Simulation summary

[DFT (PBEsol)] ordered Na0.5Li0.5KS (space group #5): mean atomic volume = 25.1 Å³ per atom